r²SCAN predicts that Ni(Pt) (site 1 of 2) in D0c Pt₃Al (1 out of 24) has a lattice constant a of 5.475 Å, a lattice constant c of 7.802 Å, a mean distance from the doped site to its 12 nearest neighbours of 2.716 Å and a change in volume per atom of -0.930 %.
OFR2 gives Lu(Y) in LaY₂Pd₉ (P4/mmm) (1 out of 4) (remark: doubtful: it includes the strain energy of another functional's geometry) a substitution energy of -0.11 eV.
r²SCAN predicts that N(B) in Mg₂Sc₂Ir₄B (I4/mmm) (1 out of 4) has a density of states within about 0.4 eV of the Fermi level of 0.243 states/eV per atom.
HSE gives the (001) surface of Al2V2O7 (C2/c) (9.7 Å film) an ionization potential of 7.23 eV.
r²SCAN+rVV10 gives PdNiCuIn₂ (P3m1) an energy of formation of -0.17 eV per atom.
HSE predicts that KNa₂VO₄(100) (I-42m) (5.7 Å thick layer) has a computed smallest direct gap of 4.930 eV.
HSE12s predicts that VCuZn₆ (P4/mmm) has a density of states within about 0.4 eV of the Fermi level of 0.291 states/eV per atom.
DFT-LDA predicts that Zr₂PdAl (P4/mmm) (remark: doubtful) has a mean Fermi velocity of 3.247 10⁵ m/s.